Simulation summary

According to RPBE//rev-vdW-DF2, H2* dissociation to 2 H* on acac/Rh(211) at 2.2 acac/nm² (1.78 nm² cell, acac: acetylacetonate) (remark: it may split as it lands) has an energy barrier for the surface reaction from the adsorbed initial state of 0.03 eV. At the RPBE//rev-vdW-DF2 level, the reaction Ru(cymene)(tmm)* → Ru(cyclo[C(C(CH3)2)CHCHC(CH3)CHCH])(tmm)* + H* on Ru(0001) precovered with 7.5 CO per nm² (1.59 nm² cell, cymene: p-cymene, tmm: trimethylenemethane) (remark: the barrier may be far too high, as the path may not begin at the reactant's lowest pose; the reactant is unbound in this method, so this means little) shows an energy barrier for the surface reaction from the adsorbed initial state of 2.52 eV. According to r²SCAN+rVV10//rev-vdW-DF2, the elementary step Ir(hfac)(CO)2* → Ir(hfac)(CO)* + CO* on B-precovered Ir(111) (23.0 B/nm²) (1.61 nm² cell, hfac: hexafluoroacetylacetonate) (remark: the same calculation in rev-vdW-DF2 missed its lab check on clean surfaces' barriers; the surface itself rearranges; the layer rearranges into a higher form than its reference, and a lower one may exist; the layer has a lower arrangement that the search missed; the search may have missed a lower arrangement of the layer) has an energy barrier for the surface reaction from the adsorbed initial state of 0.94 eV.